## LaNiRhSn2 (space group P4/nmm)
PBEsol results
energy of formation: -0.70 eV/atom

## Pd<sub>3</sub>AgCu<sub>3</sub>AuIn<sub>4</sub> (space group P3m1)
AM05 results
remark: doubtful: it includes the strain energy of another functional's geometry
energy of formation: -0.18 eV/atom

## Sr6HfO8 (space group Fm-3m)
SCAN+rVV10 results
remark: doubtful: it includes the strain energy of another functional's geometry
energy of formation: -3.29 eV/atom

## Ba<sub>2</sub>Au<sub>5</sub>Ag<sub>5</sub> (space group Pmmm)
PBEsol results
energy of formation: -0.34 eV/atom

## Sc2HfRu3 (space group P4/mmm)
PBEsol results
energy of formation: -0.62 eV/atom

## HfTa<sub>2</sub>SiGe (space group Pmc2<sub>1</sub>)
MS2 results
remark: doubtful: it includes the strain energy of another functional's geometry
energy of formation: -0.53 eV/atom

## YGa<sub>4</sub>ScN<sub>6</sub> (space group C2/m)
PET-MAD-S 1.6 (machine-learned potential) results
energy of formation: -0.77 eV/atom

## TiFe<sub>3</sub>Al<sub>2</sub> (space group P4/mmm)
mBEEF results
remark: doubtful: it includes the strain energy of another functional's geometry
energy of formation: -0.37 eV/atom